DFT results

Crystal; Case; Method; Remark; Result
O-deficient site (V_O) with added N close to the a-Al2O3/a-In3GaZn2O8 interface; a-In3GaZn2O8 side of interface 2, d = 0.6 Å; HISS; "one site in one model; a lower structure may be missing; includes a wider rearrangement of the stack; not checked against measurements"; "binding energy of N relative to a free N atom (positive if bound), charge state +2 before and after binding 2.61 eV; binding energy of N relative to a free N atom (positive if bound), Fermi level at the VBM of amorphous In3GaZn2O8 4.59 eV; Eb(N) at EF = midgap of a-In3GaZn2O8 (vs. free N atom, Eb > 0 means bound) 3.00 eV"
an O vacancy with added N near the interface of amorphous HfO2 on amorphous InGa3Zn2O8; 0.1 Å into the amorphous HfO2 from interface 2; HISS; "one site in one model; includes a wider rearrangement of the stack; not checked against measurements"; binding energy of N relative to a free N atom (positive if bound), charge state +1 before and after binding 4.22 eV
O-deficient site (V_O) with added N close to the a-Al2O3/a-InGaZn4O7 interface; a-Al2O3 side of interface 1, d = 0.1 Å; HISS; "one site in one model; a nearby site is lower; a lower state of another sort isn't counted; a lower structure may be missing; includes a wider rearrangement of the stack; not checked against measurements"; "binding energy of N relative to a free N atom (positive if bound), charge state +2 before and after binding 2.61 eV; binding energy of N relative to a free N atom (positive if bound), Fermi level at the VBM of amorphous InGaZn4O7 3.66 eV; Eb(N) at EF = midgap of a-InGaZn4O7 (vs. free N atom, Eb > 0 means bound) 2.61 eV"
V_O with added N near the a-SiO2/a-InGaZnO4 interface (model 2); a-SiO2 side of interface 1, d = 1.7 Å; HISS; "one site in one model; a nearby site is lower; a lower state of another sort isn't counted; includes a wider rearrangement of the stack; not checked against measurements"; binding energy of N relative to a free N atom (positive if bound), charge state +1 before and after binding 4.81 eV